Calculated properties

amorphous SiO2 with 4.1 OH per nm², reaction O-[C5H13O2Si]* + RuCp2 → O-Ru(C5H5)* + [C5H13O2Si]C5H5 (RuCp2 = bis(cyclopentadienyl)ruthenium) at a full inhibitor layer of trimethoxy(propyl)silane (bound by Si(nPr)(OMe)3 + H* → SiC5H13O2* + CH4O; 2.8 per nm²), 1.45 nm² cell, gas at 10 Pa by transition-state theory on ωB97M-V//r²SCAN+rVV10 (remark: not checked against measurements; from a constrained structure, not a true saddle; one patch of a glass that a learned potential made; the slab has a lower form; with estimated vibrations) -> Arrhenius activation energy E<sub>a</sub> with the adsorbed state as initial state, T = 250 °C 5.26 eV, log10 of the first-order rate constant for reaction of the adsorbed species, in s⁻¹, at 250 °C -39.1, log10 of the reaction probability per surface collision at 250 °C -51.0
beta-gallium sesquioxide (C2/m), Ga-site Pt (PtGa), Ga site in a shell of 6 O, mean radius 2.00 Å, charge states 0 and -1 with net moments of 1 μB and 0 μB respectively by r2SCAN meta-GGA (remark: one charge would lose its carrier to a band; the host also self-traps holes; such energies were too low in their lab check) -> vertical emission energy for radiative hole capture at charge state -1 1.90 eV
model native oxide of Cu: Cu<sub>2</sub>O(100), bridging OH coverage 5.6 per nm², tetrakis(dimethylamido)zirconium adsorbed, slab cell with a surface area of 1.43 nm² by optB88-vdW//r²SCAN+rVV10 (remark: not checked against measurements; includes a rearrangement of the surface) -> E<sub>ads</sub> of the molecule (negative = bound) -1.54 eV
orthorhombic NiTaTe<sub>2</sub> (Pmna), r2SCAN-relaxed structure, c < b < a by PBEsol + Boltzmann transport with a constant relaxation time (remark: the same calculation in r2SCAN missed its lab check on Hall coefficients for a constant mean free path; without dispersion, so weakly bound layers or chains may lie too far apart; so anisotropic that a polycrystal's value can lie far from the mean) -> ordinary R<sub>H</sub> at 295 K (H ∥ a, low-field limit, negative if electron-like) -8.01 ×10⁻¹⁰ m³/C, ordinary Hall effect (OHE) coefficient in a weak b-axis magnetic field at 295 K (negative for electrons) 2.07 ×10⁻¹⁰ m³/C, weak-field ordinary Hall constant at 295 K for a c-axis field (positive if hole-like) -13.8 ×10⁻¹⁰ m³/C, ordinary Hall coefficient R<sub>0</sub> in the weak-field limit at 295 K, averaged over directions (negative for electron-like carriers) -6.58 ×10⁻¹⁰ m³/C
In2O3 (Ia-3) with Cl on 4.17% of the O sites (1.9×10²¹ cm⁻³), periodic array of neutral dopants, at the undoped r2SCAN lattice, no spin-orbit coupling by r2SCAN meta-GGA (remark: not checked against measurements) -> penetration of the Fermi level into the conduction band of the impurity-free host with as many electrons in a uniform positive background 1.702 eV
amorphous In-Ga-Zn oxide (In:Ga:Zn = 1:1:2), O atom (neighbours Ga at 1.85 Å (which has 3 O), Zn at 2.02 Å (4 O), In at 2.14 Å (5 O); 2.65 Å from the defect) at an O vacancy (charge +1; the missing O was bonded to 2 Ga and 1 Zn; nearest metals Ga at 1.7 Å, Ga at 2.2 Å, Ga at 3.1 Å, Zn at 3.3 Å and Zn at 3.4 Å) by HSE06 on r²SCAN geometries (remark: not checked against measurements; a learned potential made the glass; this form is never the stable one in HSE06) -> ¹⁷O isotropic hyperfine coupling constant -48.6 MHz, principal ¹⁷O HFCC (smallest in magnitude) -41.5 MHz, ¹⁷O HFC tensor principal value of intermediate magnitude -42.0 MHz, ¹⁷O hyperfine tensor eigenvalue of greatest magnitude -62.5 MHz
gas-phase dissociation ZrCpH → ZrH + Cp by r²SCAN-D4//ωB97X-D3(BJ) (remark: not checked against measurements; a ground state's spin is unsure) -> BDE(0 K) 4.46 eV
zinc-blende gallium monophosphide (F-43m), P-site Sn (SnP) by r²SCAN with HSE06 band edges (remark: this method missed its lab check) -> charge-state transition level (+/0) referenced to the VBM 0.33 eV, charge-state transition level (+/0) under the CBM 1.93 eV, charge-state transition level (0/-) referenced to the VBM 0.77 eV, charge-state transition level (0/-) under the CBM 1.49 eV; vs experimental value: GaP (F-43m): defect level below the conduction band = 0.072 eV (for Sn, donor), defect level below the conduction band = 65.5 meV (for Sn, donor)
low-density a-InGaZnO<sub>4</sub> (ρ = 5.53 g/cm³), In atom (bonded to 5 O; 3.76 Å from the defect) at an O vacancy holding two H (charge 0; as two H on metals; the missing O was bonded to 4 In; nearest metals In at 2.1 Å, In at 2.3 Å, In at 2.3 Å, In at 2.5 Å and Zn at 3.5 Å) by LAK on r²SCAN geometries (remark: such values missed their lab check, which had only other elements; a learned potential made the glass; the structure isn't a minimum in HSE06) -> QCC C_Q for In-115 159 MHz
Ge–Ba pair (neutral atoms, isolated), spin-polarized (unrestricted), lowest state found by scalar-relativistic r²SCAN -> ⟨S^2⟩ at 2.2 Å separation 0.00, ⟨S^2⟩ at 2.4 Å separation 2.01, ⟨S^2⟩ at 2.6 Å separation 2.01
γ-magnesium silver antimonide, relaxed using the r2SCAN functional by DFT (PBEsol) (remark: without dispersion, so weakly bound layers or chains may lie too far apart) -> ballistic-limit conductance per cross-sectional area, current crossing the (001) plane 0.200 ×10¹⁵ S/m², ballistic-limit conductance per cross-sectional area, current crossing the (110) plane 0.204 ×10¹⁵ S/m², ballistic-limit conductance per cross-sectional area, current crossing the (111) plane 0.208 ×10¹⁵ S/m²
monoclinic cobalt diantimonide (P2<sub>1</sub>/c), DFT-r2SCAN optimised structure, b<sub>0</sub> < a<sub>0</sub> < c<sub>0</sub> by PBEsol + Boltzmann transport with a constant relaxation time (remark: the same calculation in r2SCAN missed its lab check on Hall coefficients for a constant mean free path; a component's sign depends on the scattering that is assumed) -> ordinary Hall coefficient R<sub>0</sub> in the weak-field limit at 295 K, averaged over directions (negative for electron-like carriers) 86.0 ×10⁻¹⁰ m³/C
cubic RhSi (rhodium monosilicide) (P2<sub>1</sub>3), free-standing 0.64 nm diameter [111] nanowire, periodic Rh<sub>10</sub>Si<sub>10</sub> cell of 20 atoms, current parallel to the wire, at 300 K by PBEsol + non-self-consistent spin-orbit coupling on rescaled r²SCAN geometries (remark: not checked against measurements; gapped, so only thermal carriers conduct and the value is very unsure) -> conductance in the ballistic limit 0.400 G₀, ballistic conductance per unit area 0.0984 ×10¹⁵ S/m², conductance per unit cross section relative to bulk in the ballistic limit 0.977, σ/σ<sub>bulk</sub> (same constant τ) 0.510
Si(111) whose top-layer Si atoms each carry one H, etch step (*Si)3SiF + HCl(g) → (*Si)2SiClF + *SiH (HCl breaking the Si-Si back bond), A = 1.15 nm² per surface cell by ωB97M-V//r²SCAN+rVV10 with a CCSD(T) cluster correction (remark: not checked against measurements) -> pre-reaction adsorption energy, negative for a bound state -0.21 eV, ΔE<sub>rxn</sub> (separated reactants → product) -0.14 eV
amorphous In-Ga-Zn oxide (In:Ga:Zn = 4:2:3), Ga atom (bonded to 4 O; to 5 O without the defect; 2.82 Å from the defect) at an O vacancy holding one H (charge -1; as H on metal; the missing O was bonded to 3 In; nearest metals In at 1.7 Å, In at 2.1 Å, In at 2.3 Å, Ga at 3.0 Å and Zn at 3.1 Å) by HSE06 on r²SCAN geometries (remark: such values missed their lab check; a learned potential made the glass; it may ionize in a larger cell; metals trap two of the electrons, and in HSE06 such forms are almost never as stable as charge +1; the sign means little, as η is near 1) -> ⁷¹Ga quadrupolar coupling constant C_Q 12.1 MHz
Ru(0001) surface with a 1/4 ML p(2×2) oxygen adlayer in hcp hollow sites, N atom (bonded to 2 C and Ti; one of 2 alike) of intact adsorbed Ti(NMe2)4, adsorbed at a surface density of 0.99 × 10¹⁴ per cm² by RPBE ΔSCF on r²SCAN+rVV10 geometries (remark: not checked against measurements) -> ΔE<sub>B</sub>(N 1s) vs. gas-phase Ti[N(CH3)2]4 (N bonded to 2 C and Ti) after adding Φ of the adsorbate-free surface to the Fermi-referenced E<sub>B</sub> 0.36 eV
wurtzite AlN with Zr on 6.25% of the cation sites and compensating vacancies on 2.08% of the cation sites, stress-free, one quasi-random Al44Zr3N48 cell, lowest unconstrained path found for polarization reversal in 48 formula units by DFT (PBEsol) (remark: not checked against measurements) -> ferroelectric switching energy barrier 77.1 meV per formula unit
layered hexagonal (held flat) AlN with Zn on 8.33% of the cation sites and Hf on 8.33% of the cation sites, stress-free, one quasi-random Al40Zn4Hf4N48 cell by r²SCAN+rVV10 -> volume per cation site 20.49 Å^3, ratio of lattice constants c/a 1.276
cubic ZrN (zirconium(III) nitride) (Fm-3m), dissolved Co, Δμ<sub>i</sub> ≤ 0 and vacancy E<sub>f</sub> ≥ 0 as the only bounds on the rich limits, no limits from other compounds by r2SCAN meta-GGA (remark: not checked against measurements) -> equilibrium interstitial diffusion activation energy Q in the Zr-rich limit, measured from its lowest-energy site 4.47 eV, equilibrium interstitial diffusion activation energy Q in the N-rich limit, measured from its lowest-energy site 5.46 eV
ZrO<sub>2</sub> glass, reaction Zr-O + NH3 → Zr-NH2 + H-O of one molecule with one Zr-O bond, single representative site, initially r(Zr–O) = 2.02 Å, 7 O on the attacked Zr, 3 Zr on the leaving O, angles to the bond 107°/145°, transition state by r²SCAN+rVV10 (remark: a learned potential made the glass; other bonds change too; the attacked bond doesn't fully break) -> attacked-Zr Bader charge 2.64 e, QTAIM charge of the leaving O atom -1.27 e, atoms-in-molecules (AIM) net charge of the molecule's nitrogen -1.44 e, Bader charge on the transferred H atom 0.57 e
elementary step AlH<sub>2</sub>(acac)* → AlH<sub>2</sub>* + acac* over the Mo(110) slab, acac: acetylacetonate by rev-vdW-DF2 (remark: this method missed its lab check; DFT didn't follow the whole path) -> transition-state energy relative to the adsorbed reactant 0.35 eV, transition-state energy referenced to the vapour-phase reactant -3.18 eV
loss of one H atom from adsorbed CH<sub>3</sub>NCH to the Cu(111) surface, leaving CH<sub>3</sub>NC* and H* by r²SCAN+rVV10//rev-vdW-DF2 (remark: not checked against measurements) -> reaction energy at infinite separation of the adsorbed species 0.04 eV
hydrogenated amorphous silicon carbonitride (SiCN:H) with 39% H (modelled as Si36N22C28H54), reaction Si-H + NH3 → Si-NH2 + H2 of one molecule with one Si-H bond, at one 1.49 Å bond picked for a low transition state, with the attacked Si bonded to 1 H, 1 N and 2 C, and the leaving H to 1 Si by transition-state theory on r²SCAN+rVV10 (remark: not checked against measurements; the glass is a bond-switching model; the highest of 2 saddles; no tunnelling or back reaction) -> log₁₀(k<sub>0</sub>/s⁻¹) at 25 °C, with the zero-point term absorbed into the prefactor k<sub>0</sub> 12.1, log10 rate coefficient (s⁻¹, molecule already at the bond, 400 °C) -0.4, log₁₀ k<sub>eff</sub> (effective rate per bond in s⁻¹, equilibrium with 1 bar gas, 400 °C) -3.3, log₁₀(k<sub>0</sub>/s⁻¹) at 400 °C, with the zero-point term absorbed into the prefactor k<sub>0</sub> 12.0, log10 rate coefficient (s⁻¹, molecule already at the bond, 900 °C) 4.8, log₁₀ k<sub>eff</sub> (effective rate per bond in s⁻¹, equilibrium with 1 bar gas, 900 °C) 0.4
clean TiN(100) surface, reaction Ru(tmm)(CO)3 → Ru(tmm)(CO)2* + CO* (Ru(tmm)(CO)3 = tricarbonyl(trimethylenemethane)ruthenium) at a full inhibitor layer of trichloro(propyl)silane (bound by Si(nPr)Cl3 → SiC3H7Cl2* + Cl*; 1.7 per nm²), less one molecule per cell,, surface cell area 1.78 nm², p = 10 Pa by transition-state theory on rev-vdW-DF2//r²SCAN+rVV10 (remark: not checked against measurements; from a constrained structure, not a true saddle; its electronic state is in doubt; with estimated vibrations) -> Arrhenius activation energy E<sub>a</sub> with the adsorbed state as initial state, T = 250 °C 0.98 eV, log10 of the first-order rate constant for reaction of the adsorbed species, in s⁻¹, at 250 °C 3.7, log10 of the rate constant of the reverse reaction in s⁻¹ at 250 °C 5.6, log10 of forward reaction events per site per second at 250 °C, disregarding the reverse reaction -1.8
amorphous In-Ga-Zn oxide (In:Ga:Zn = 1:2:1), Ga atom (bonded to 5 O at 1.85 to 2.04 Å) (the higher in coupling of 2 such), defect-free, quenched sample 2 by LAK on r²SCAN geometries (remark: such values missed their lab check; a learned potential made the glass) -> ⁷¹Ga quadrupolar coupling constant C_Q 13.2 MHz
amorphous HfO2 with 6.7 OH per nm², reaction Hf(NEtMe)4 → HfC12H32N4(H)* (in which the surface's O-H bond parts, with what it took from the surface in brackets; Hf(NEtMe)4 = tetrakis(ethylmethylamido)hafnium) at a full inhibitor layer of (dimethylamino)trimethylsilane (bound by SiMe3(NMe2) + H* → SiC3H9* + C2H7N; 2.5 per nm²), less one molecule per cell,, 1.19 nm² cell, gas at 10 Pa by transition-state theory on HSE06-D3(BJ)//r²SCAN+rVV10 (remark: not checked against measurements; a product has no bond to the surface, and might desorb; crowded by its periodic images; one patch of a glass that a learned potential made; the product can fall back, so it assumes a further step that takes 1 s; with estimated vibrations) -> lg(r<sub>net</sub> / s⁻¹) per site, competing pathways excluded, T = 150 °C -6.9, lg(r<sub>net</sub> / s⁻¹) per site, competing pathways excluded, T = 250 °C -9.4, lg(r<sub>net</sub> / s⁻¹) per site, competing pathways excluded, T = 350 °C -11.1
gas-phase reaction GeMe3(NHEt) → GeHMe3 + HN=CHMe by r²SCAN-D4//PBE0-D3(BJ) (remark: not checked against measurements) -> H<sub>TS</sub> − H<sub>reactants</sub> at 298 K, single step 283.2 kJ mol⁻¹
F-43m SiGe containing 7.3×10²⁰ cm⁻³ of P_Si defects (3.12% of Si sites), ordered-alloy model without spin-orbit coupling, periodic arrangement of neutral dopant atoms, undoped bulk r2SCAN cell dimensions by HSE06 on r²SCAN geometries (remark: not checked against measurements) -> energy separation of the L valley from the lowest conduction band minimum in the undoped crystal 0.427 eV, dopant-induced change in the L-valley offset from the conduction band edge -0.022 eV
short-circuited Hf(0001)/wurtzite GaN(0001)/Hf(0001) capacitor, 8 cation planes thick, hcp Hf strained to fit the film, single domain, planes counted from the interface that the polarization points away from by r²SCAN+rVV10 (remark: not checked against measurements; an interface reacted) -> out-of-plane polar off-centering of cations relative to anions in cation plane 7 0.68 Å, out-of-plane polar off-centering of cations relative to anions in cation plane 8 -3.48 Å
periodic bulk crystal of AlF<sub>3</sub> (R-3c), etch reaction AlF3(s) + en(g) → AlF3(en)(g) (en = ethylenediamine) by rev-vdW-DF2//r²SCAN+rVV10 (remark: only r2SCAN+rVV10 has a lab check's verdict) -> overall energy of reaction per atom etched 0.88 eV
Li2RhGa (F-43m) by HSE06 hybrid DFT (remark: not checked against measurements) -> ballistic-limit conductance per cross-sectional area, current crossing the (001) plane 0.820 ×10¹⁵ S/m², ballistic-limit conductance per cross-sectional area, current crossing the (110) plane 0.771 ×10¹⁵ S/m², ballistic-limit conductance per cross-sectional area, current crossing the (111) plane 0.775 ×10¹⁵ S/m², orientation-averaged ballistic conductance per unit area 0.792 ×10¹⁵ S/m²
HfO<sub>2</sub> (monoclinic, (001) orientation) on SiO<sub>2</sub> (amorphous), O atom (bonded to 4 Hf at 2.12 to 2.63 Å; 2.6 Å from the defect's centre; 2.6 Å into the monoclinic HfO2 from the interface) at an O vacancy (charge -1; spin moment 1 μB; 1.5 Å into the monoclinic HfO2 from the interface) in a stack by PBEsol ΔSCF on HSE06 geometries (remark: atoms' shifts narrowly missed their lab check; one small model of the interface) -> O 1s core-level shift in the initial-state approximation, referenced to the average over interior sites of defect-free m-HfO<sub>2</sub> 0.11 eV, O 1s core-level shift due to final-state effects, taking as reference the mean line inside the defect-free monoclinic HfO<sub>2</sub> layer -0.17 eV